Task: estimate the PET-OMat-S (machine-learned potential) result for monoclinic Mg8SeSTe6 (space group Pm).
Answer: transverse speed of sound in a polycrystal 1.957 km/s and elastic Debye temperature 206.3 K